Computed values

* Cu2Ag2O3 [I41/amd], T/K = 600: r2SCAN 50% thermal conductivity accumulation frequency at 100 nm grain size 115 cm⁻¹, 90% thermal conductivity accumulation frequency at 100 nm grain size 286 cm⁻¹
* Sn2Zn2Sb3P [C2], T/K = 300: r2SCAN+rVV10 50% thermal conductivity accumulation frequency at 100 nm grain size 50 cm⁻¹, 90% thermal conductivity accumulation frequency at 100 nm grain size 102 cm⁻¹
* Ni3As2O8 [Cmce], T/K = 600: r2SCAN+U 50% thermal conductivity accumulation frequency at 100 nm grain size 92 cm⁻¹, 90% thermal conductivity accumulation frequency at 100 nm grain size 202 cm⁻¹
* Co2MgSbO6 [R3], T/K = 600: r2SCAN+U 50% thermal conductivity accumulation frequency at 100 nm grain size 99 cm⁻¹, 90% thermal conductivity accumulation frequency at 100 nm grain size 210 cm⁻¹
* Mn2Er2O7 [Fd-3m], T/K = 600: r2SCAN+U 50% thermal conductivity accumulation frequency at 100 nm grain size 80 cm⁻¹, 90% thermal conductivity accumulation frequency at 100 nm grain size 389 cm⁻¹
* CrAlGa2S6 [C2/c], T/K = 600: r2SCAN 50% thermal conductivity accumulation frequency at 100 nm grain size 58 cm⁻¹, 90% thermal conductivity accumulation frequency at 100 nm grain size 153 cm⁻¹
* La2BaO4 [Fd-3m], T/K = 300: r2SCAN 50% thermal conductivity accumulation frequency at 100 nm grain size 55 cm⁻¹, 90% thermal conductivity accumulation frequency at 100 nm grain size 132 cm⁻¹
* Sr5O14P3 [P63/m], T/K = 300: r2SCAN 50% thermal conductivity accumulation frequency at 100 nm grain size 57 cm⁻¹, 90% thermal conductivity accumulation frequency at 100 nm grain size 204 cm⁻¹
* GaInCoO4 [Imma], T/K = 600: r2SCAN+U 50% thermal conductivity accumulation frequency at 100 nm grain size 85 cm⁻¹, 90% thermal conductivity accumulation frequency at 100 nm grain size 225 cm⁻¹
* CoLi6O4 [P42/nmc], T/K = 300: r2SCAN+U 50% thermal conductivity accumulation frequency at 100 nm grain size 105 cm⁻¹, 90% thermal conductivity accumulation frequency at 100 nm grain size 350 cm⁻¹
* WCr2F8 [P-1], T/K = 300: r2SCAN+U 50% thermal conductivity accumulation frequency at 100 nm grain size 60 cm⁻¹, 90% thermal conductivity accumulation frequency at 100 nm grain size 251 cm⁻¹
* LiBaBS3 [P21/c], at 300 K: r2SCAN 50% thermal conductivity accumulation frequency at 100 nm grain size 37 cm⁻¹, 90% thermal conductivity accumulation frequency at 100 nm grain size 101 cm⁻¹